Calculated properties

The initial uptake of tricarbonyl(trimethylenemethane)ruthenium after the inhibitor butylphosphonic acid (100 Pa; a layer with a one-molecule gap in each cell wherever it stays) on bare Ru(0001) versus amorphous TiO2 with 4.1 OH per nm² (precursor at 10 Pa) was studied in transition-state theory on r²SCAN+rVV10 (no better than guessing on published processes) (remark: this method missed its lab check on sticking probabilities; first steps on ideal surfaces, not a film's selectivity; one patch of a glass that a learned potential made; this approach missed its lab check on selectivity; uptake on Ru(0001) is rough; uptake on TiO2 is rough), where its log10 of the uptake rate on Ru(0001) over that on TiO2 (150 °C) equals -0.8 and its log10 of the uptake rate on Ru(0001) over that on TiO2 (250 °C) equals -0.7.